Calculated properties

formula  symmetry  method  result
L12 LaPd₃  -  PET-OMAD-S (machine-learned potential)  shear modulus (Hill average) 114.4 GPa; Young's modulus (Hill average) 295.3 GPa; elastic constant C11 309.6 GPa; elastic constant C12 197.4 GPa; elastic constant C44 183.7 GPa; Poisson's ratio (Hill average) 0.290
ordered PtS₁.₂₅Te₀.₇₅  No. 6  MS-PBEl  density of states within about 0.4 eV of the Fermi level 0.241 states/eV per atom